First-principles data

Compound & Symmetry & Functional & Result \\
\hline
tetragonal MgPd$_4$Au$_3$ & I4/mmm & DFT-r2SCAN & EFG tensor eigenvalue V$_{zz}$ for Mg -0.17 ×10²¹ V/m²; Mg quadrupolar asymmetry parameter η$_Q$ 0.00; unsigned quadrupole coupling constant (QCC) of Mg 0.834 MHz; maximum magnesium nuclear quadrupole resonance (NQR) frequency 0.250 MHz; EFG tensor eigenvalue V$_{zz}$ for Pd -2.41 ×10²¹ V/m²; Pd quadrupolar asymmetry parameter η$_Q$ 0.25 \\
tetragonal SrGa$_3$Ge & I4mm & DFT-r2SCAN & 4s-projected electron count per Ga site in the occupied bands 1.2; occupied Ga 4s band center relative to the Fermi level -6.59 eV; 4p-projected electron count per Ga site in the occupied bands 2.2; occupied Ga 4p band center relative to the Fermi level -3.85 eV; 4s-projected electron count per Ge site in the occupied bands 1.3; occupied Ge 4s band center relative to the Fermi level -9.07 eV \\
tetragonal Cu$_3$CoS$_4$ & I$\bar{4}$2m & DFT-r2SCAN & density of electronic states at ε$_F$ 0.75 per eV per atom \\
monoclinic CoVI$_6$ & C2/m & r2SCAN+U+rVV10 & density of states at the Fermi level with spin-orbit coupling 0.69 per eV per atom \\
monoclinic Tl$_2$PbCl$_8$ & C2/m & r2SCAN+rVV10 shifted to the HSE06 gap & direct optical absorption onset E$_{onset}$ at 1 μm⁻¹ 3.21 eV; calculated absorption edge offset above E$_g$ 0.32 eV; direct optical absorption onset E$_{onset}$ at 10 μm⁻¹ 3.44 eV; direct contribution to the absorption coefficient at 589 nm 0.00 per μm; ideal PCE at 0.5 μm absorber thickness (direct transitions only) 2.4 % \\
orthorhombic Y$_2$Co$_2$NiB$_6$ & Cmmm & DFT-r2SCAN & heat of formation -0.56 eV per atom \\
LaFeGa3 & Pm-3m & DFT-r2SCAN & heat of formation -0.41 eV per atom \\
cubic Cs$_2$NaAmCl$_6$ & Fm$\bar{3}$m & DFT-HSE06 & calculated bandgap energy 3.01 eV \\
tetragonal La$_2$Fe$_2$O$_3$S$_2$ & I4/mmm & DFT-r2SCAN & mean local plus induced spin moment per Fe atom 4 μB \\
tetragonal CeNbO$_4$ & - & r2SCAN+U & conduction-band effective mass 6.40 m_e \\
monoclinic Pr$_2$NdPmN$_4$ & P2/m & DFT-r2SCAN & conduction-band effective mass 0.12 m_e \\
SbOF & P21/c & r2SCAN+rVV10 & 2p-projected electron count per F site in the occupied bands 5.6; barycentre of the filled part of the F 2p band referenced to the valence band edge E$_v$ -4.08 eV \\
monoclinic RbCdInI$_4$ & P2$_1$/m & r2SCAN+rVV10 & mean atoms-in-molecules (AIM) basin volume for Rb 30.0 Å³; mean atoms-in-molecules (AIM) basin volume for Cd 22.4 Å³; mean atoms-in-molecules (AIM) basin volume for In 32.8 Å³; mean atoms-in-molecules (AIM) basin volume for I 52.1 Å³ \\
triclinic CaCr$_2$(P$_2$O$_7$)$_2$ & P1 & r2SCAN+U & 11 component of the elastic stiffness tensor in Voigt notation 138 GPa; 12 component of the elastic stiffness tensor in Voigt notation 72.1 GPa; 13 component of the elastic stiffness tensor in Voigt notation 41.7 GPa; 22 component of the elastic stiffness tensor in Voigt notation 215 GPa; 23 component of the elastic stiffness tensor in Voigt notation 32.1 GPa; 33 component of the elastic stiffness tensor in Voigt notation 205 GPa \\
cubic Nb$_3$Ni$_6$Al$_2$ & Im$\bar{3}$m & DFT-r2SCAN & reflectivity for light of wavelength 450 nm 61 %; reflectivity for light of wavelength 550 nm 63 %; reflectivity for light of wavelength 633 nm 63 %; reflectivity for light of wavelength 650 nm 62 % \\
Sc3CuSe & Cmcm & DFT-r2SCAN & Sc-3d N(E$_F$) per eV per Sc atom 0.77; Cu-3d N(E$_F$) per eV per Cu atom 0.072; Se-4p N(E$_F$) per eV per Se atom 0.035 \\
Hf4PtAl & I422 & DFT-r2SCAN & 5d-projected electron count per Hf site in the occupied bands 3.0; occupied Hf 5d band center relative to the Fermi level -1.65 eV; 5d-projected electron count per Pt site in the occupied bands 8.8; occupied Pt 5d band center relative to the Fermi level -4.46 eV; 3p-projected electron count per Al site in the occupied bands 2.5; occupied Al 3p band center relative to the Fermi level -2.76 eV \\
rhombohedral Ba$_2$Pt$_6$GaAs & R$\bar{3}$m & DFT-r2SCAN & 5p-projected electron count per Ba site in the occupied bands 6.0; occupied Ba 5p band center relative to the Fermi level -13.48 eV; 5d-projected electron count per Pt site in the occupied bands 9.1; occupied Pt 5d band center relative to the Fermi level -3.00 eV; 4s-projected electron count per Ga site in the occupied bands 1.2; occupied Ga 4s band center relative to the Fermi level -7.48 eV \\
Sr2AgZn & P21/m & DFT-r2SCAN & volume-normalised absorption cross-section of a small spherical particle in water over 400–700 nm 44 μm²/μm³; volume-normalised absorption cross-section of a small spherical particle in water over 700–1350 nm 5.4 μm²/μm³ \\
cubic RhPdCuSb & F$\bar{4}$3m & DFT-r2SCAN & heat of formation -0.26 eV per atom \\
trigonal Ba$_3$Pd$_9$SbP$_2$ & P$\bar{3}$m1 & DFT-r2SCAN & absorptive part of the interband relative permittivity at 3 eV 10; absorptive part of the interband relative permittivity at 5 eV 5.4 \\
trigonal Ga$_4$Al$_2$O$_9$ & P$\bar{3}$c1 & GW (G0W0 from r2SCAN) & calculated smallest direct band-gap energy E$_g$,dir 6.60 eV; spectral weight of the quasiparticle peak at the VBM 0.80; renormalisation factor Z at the conduction-band minimum 0.85; calculated SOC-corrected band gap 6.43 eV; calculated direct gap E$_g$,dir with spin-orbit coupling included 6.59 eV \\
CuAg5Au2 & Pbam & DFT-r2SCAN & first-neighbor distance r(Cu–Au) 2.66 angstrom; first-neighbor distance r(Cu–Ag) 2.72 angstrom; closest Ag–Ag contact distance 2.83 angstrom \\
monoclinic CrSbO$_4$ & P2$_1$/c & r2SCAN+U & Néel temperature T$_N$ 23 K; MFA critical temperature T$_c$ 33 K; Θ$_{CW}$ -33 K; magnon band width 6.3 meV; maximum magnon velocity 2.9 km s⁻¹; lowest magnon velocity 1.5 km s⁻¹ \\
BiOsSe & P21/c & DFT-r2SCAN & conduction-band effective mass along b 0.31 m_e; electron m* at 12° relative to [10$\bar{1}$] 0.59 m_e; electron m* at 12° relative to [101] 2.0 m_e \\
Hg2Cd & I4/mmm & DFT-r2SCAN & density of states at the Fermi level with spin-orbit coupling 0.27 per eV per atom \\
orthorhombic RuCu$_5$Zn$_6$ & Immm & DFT-r2SCAN & 4d-projected electron count per Ru site in the occupied bands 8.1; occupied Ru 4d band center relative to the Fermi level -2.05 eV; 3d-projected electron count per Cu site in the occupied bands 9.8; occupied Cu 3d band center relative to the Fermi level -3.40 eV; 3d-projected electron count per Zn site in the occupied bands 10; occupied Zn 3d band center relative to the Fermi level -7.62 eV \\
monoclinic BaLa$_2$(Te$_3$O$_8$)(TeO$_3$)$_2$ & C2/c & DFT-r2SCAN & b-axis hole mass m$_h$,b 1.8 m_e; m* of holes at 18° from the normal to (100) 2.1 m_e; valence-band hole effective mass at an angle of 18° to c 13 m_e \\
Ag6MgF8 & R-3 & DFT-r2SCAN & 11 component of the elastic stiffness tensor in Voigt notation 100 GPa; 12 component of the elastic stiffness tensor in Voigt notation 63.6 GPa; 13 component of the elastic stiffness tensor in Voigt notation 67.3 GPa; 33 component of the elastic stiffness tensor in Voigt notation 108 GPa; 44 component of the elastic stiffness tensor in Voigt notation 19.0 GPa; 14 component of the elastic stiffness tensor in Voigt notation -6.0 GPa \\
Ti4Co3Zn & Pmmm & DFT-r2SCAN & unscreened free-electron (Drude) plasma energy 2.92 eV; lowest bare plasma energy over all polarisations 2.58 eV; lowest-energy plasmon 15.54 eV; solar absorptance of an opaque sample 47 %; daylight transmittance of a 10 nm film 21 %; hyperbolic bandwidth 0.00 eV \\
orthorhombic Cs$_4$Cu$_2$BiAs & Amm2 & r2SCAN+rVV10 shifted to the HSE06 gap & a-axis refractive index at 589 nm 3.86; refractive index n along [010] at λ = 589 nm 2.86; refractive index along the c axis at 589 nm 3.53 \\
monoclinic CaMnF$_5$ & C2/c & r2SCAN+U & EFG tensor eigenvalue V$_{zz}$ for Ca 1.08 ×10²¹ V/m²; Ca quadrupolar asymmetry parameter η$_Q$ 0.88; unsigned quadrupole coupling constant (QCC) of Ca 1.07 MHz; maximum calcium nuclear quadrupole resonance (NQR) frequency 0.209 MHz; EFG tensor eigenvalue V$_{zz}$ for Mn -6.86 ×10²¹ V/m²; Mn quadrupolar asymmetry parameter η$_Q$ 0.72 \\